Simulation summary

CoRuTaTi [#47], iron replacing cobalt, 1 in 8 by DFT-PBEsol → substitution energy -0.16 eV
γ2-Mn5Al8 [R3m], Cr substituting for Al (next to 9 Al and 3 Mn), 1 in 16 by DFT-PBEsol → substitution energy -0.92 eV
CrTa5 [#65], neutral tantalum vacancy (site 1 of 3), 24-atom cell, Ta-rich by DFT-r2SCAN → defect formation energy 4.05 eV
Ga3In2P4As [#44], neutral phosphorus interstitial, 30-atom cell by DFT-HSE06 → calculated widest gap near the Fermi level 0.632 eV, calculated gap between filled and empty levels 0.000 eV
In5NiRh4 [#123], lead replacing indium (site 1 of 3), 1 in 20 by DFT-PBEsol → substitution energy 1.37 eV
La2LiSbO6 [#14], neutral lanthanum vacancy, 40-atom cell, from the pure elements by DFT-PBEsol → defect formation energy 13.26 eV
1:2 ordered perovskite barium magnesium tantalate, molybdenum replacing tantalum, 1 in 6 by DFT-r2SCAN → lattice constant a 5.782 Å, lattice constant c 7.077 Å, mean distance from the doped site to its 6 nearest neighbours 1.998 Å, change in volume per atom -0.334 %
BaCaNi [P21/m], (010) surface, 6.2 Å film by DFT-r2SCAN → work function 2.37 eV
Al2Zn2MgBa [#164], gallium replacing zinc, 1 in 8 by DFT-r2SCAN → substitution energy -0.24 eV
GaSrBa2(110) surface [#123], 11.6 Å film by DFT-PBEsol → surface energy 0.44 J/m2
HfNb2Mo [P4/mmm], (110) surface, 4.6 Å film by DFT-PBEsol → work function 4.39 eV
PtLa6Se3S2 [#2], neutral lanthanum vacancy (next to 2 Pt, 1 S and 3 Se), 36-atom cell, from the pure elements by r2SCAN+D3(BJ)-ATM (remark: doubtful: it includes the strain energy of another functional's geometry) → defect formation energy 3.37 eV
rutile GeO2 [P42/mnm], Mo substituting for Ge, 1 in 16 by DFT-HSE06 → calculated gap between filled and empty levels 1.783 eV, net spin moment of the cell 2 μB
chalcopyrite CuBSe2, palladium replacing copper, 6.25% Pd by PBEsol+DMFT → largest lasting moment of a d shell in the paramagnet 0.035 μB, largest instantaneous moment of a d shell 0.430 μB
InO (indium monoxide) [#139] by DFT-HSE06 → calculated widest gap near the Fermi level 1.610 eV, calculated gap between filled and empty levels 1.610 eV
Au2Cu13 [P-1] by PET-OMAD-S (machine-learned potential) → volume 12.2 Å³/atom